Simulation summary

crystal, symmetry, system, method, remark, result, measured
(110) GaRu5Ti4 surface, No. 123, 4.3 Å thick film, HSE12s, -, computed band gap 0.00 eV, -
B1 YP, -, -, r2SCAN, -, lattice constant a 5.681 Å, a = 5.661 Å (NaCl type)
Mn2AuN, R-3m, "(11-20) surface, 4.3 Å film", r2SCAN, doubtful: it includes the strain energy of another functional's geometry, surface energy 1.55 J/m2, -
ZnAs2, I4122, "neutral As interstitial, 24-atom cell", WC, -, computed widest gap near the Fermi level 0.207 eV; computed gap between filled and empty levels 0.000 eV, undoped ZnAs2 (P21/c): band gap = 0.9 eV (298 K)
SnAg4Au4, No. 139, "neutral Ag vacancy (V_Ag), simulation box of 27 atoms", r2SCAN+SOC, -, density of states within about 0.4 eV of the Fermi level 0.283 states/eV per atom, -
NiIr5La8, No. 82, "neutral Ir vacancy (V_Ir) (site 1 of 2), 28-atom supercell, elemental reference states", HSE06, doubtful: it includes the strain energy of another functional's geometry, formation energy 1.01 eV, -
Ta2MgO6, No. 136, "Ru substitutional on Ta (Ru_Ta), sublattice concentration 1/8", r2SCAN, -, net spin moment of the cell 3 μB, -
Pt3Mg, No. 139, "neutral Pt on the Mg site (Pt_Mg), 32-atom simulation cell, Mg-rich chemical potentials", revTPSS, doubtful: it includes the strain energy of another functional's geometry, formation energy 2.61 eV, -
SnSrK2Cl6, No. 146, "neutral Sr on the K site (Sr_K) (site 1 of 2), 30-atom supercell, elemental reference states", HSE06, doubtful: it includes the strain energy of another functional's geometry, formation energy -0.47 eV, -
GaZr4Si, No. 124, -, PBEsol, -, computed band gap 0.00 eV, -
TlBaAs, No. 156, "Pt substitutional on Tl (Pt_Tl), sublattice concentration 1/9", HSE06, doubtful: it includes the strain energy of another functional's geometry, substitution energy 0.05 eV, -
(001) Sc2Te3 surface, No. 70, 6.1 Å thick film, HISS, -, computed smallest direct gap 1.762 eV, -
RhMg2, No. 189, "Li substitutional on Mg (Li_Mg) (12-fold site), sublattice concentration 1/18", r2SCAN, -, density of states within about 0.4 eV of the Fermi level 0.333 states/eV per atom, -
(100) TaTi4N4 surface, No. 87, 13.3 Å thick film, GAM, doubtful: it includes the strain energy of another functional's geometry, surface energy 2.11 J/m2, -
ZnCd3S3Se, No. 8, -, r2SCAN, -, computed smallest direct gap 1.422 eV, -
Pd2BaP4, No. 139, "O substitutional on P (O_P), sublattice concentration 1/16", PBEsol, -, density of states within about 0.4 eV of the Fermi level 0.272 states/eV per atom, -
(010) Al5Cu2CoRu surface, No. 44, 12.3 Å thick film, PBEsol+DMFT, -, computed band gap 0.00 eV, -
LiAg2SbS4, I-4, "neutral Ag vacancy (site 2 of 2), 32-atom cell", AM05, -, computed widest gap near the Fermi level 1.102 eV; computed gap between filled and empty levels 0.000 eV, -
Ga2Y2Se, No. 166, -, LDA, doubtful: it includes the strain energy of another functional's geometry, formation energy -1.26 eV/atom, -
Al2In5As7, No. 1, "neutral Al vacancy (V_Al) (site 2 of 2), simulation box of 28 atoms", r2SCAN, -, computed widest gap near the Fermi level 0.597 eV; computed gap between filled and empty levels 0.000 eV, -
ferroelectric LiNbO3, R3c, "Al substituting for Li, 1 in 8", r2SCAN+rVV10, -, net spin moment of the cell 2 μB; largest spin moment on one atom 0.265 μB, -
HgAg2GeSSe3, No. 8, "Sn substitutional on Ge (Sn_Ge), sublattice concentration 1/4", PET-MAD-S 1.6 (machine-learned potential), -, substitution energy -0.24 eV, -
(010) Ni5Mn surface, No. 65, 5.2 Å thick film, HSE06, doubtful, work function 3.97 eV, -
(001) MoNaF6 surface, No. 225, 12.6 Å thick film, r2SCAN+rVV10, doubtful: it includes the strain energy of another functional's geometry, surface energy 0.05 J/m2, -
RhBa2H5, No. 107, -, r2SCAN, -, volume 16.2 Å³/atom, -
Cu2CaP2, No. 129, "neutral Ca on the Cu site (Ca_Cu) (5-fold site), simulation box of 30 atoms", r2SCAN-L, -, density of states within about 0.4 eV of the Fermi level 0.254 states/eV per atom, -
TiS2, No. 141, "Re substitutional on Ti (Re_Ti), sublattice concentration 1/8", r2SCAN, -, lattice constant a 6.915 Å; lattice constant c 9.793 Å; mean distance from the doped site to its 6 nearest neighbours 2.411 Å; change in volume per atom -0.811 %, -
Ni2Hf3SiGe3, No. 8, -, PBEsol, -, volume 15.4 Å³/atom, -
LaCu2F6, C2/m, "(110) surface, 14.7 Å film", WC, -, work function 5.23 eV, -
Cd4O2TeSe, I-4, -, r2SCAN, -, formation energy -0.85 eV/atom, -
AgAu2Nb, No. 123, -, LDA, -, density of states within about 0.2 eV of the Fermi level 0.595 states/eV per atom; mean Fermi velocity 5.725 10⁵ m/s, -
Zn3PtLa4, No. 123, "neutral La on the Zn site (La_Zn) (14-fold site), 32-atom supercell, elemental reference states", HSE06, doubtful: it includes the strain energy of another functional's geometry, formation energy 1.50 eV, -